First-principles data

GLLB-SC run on Ga3Al2P4As (No. 8) (remark: doubtful) finished: electron band mass = 0.37 m_e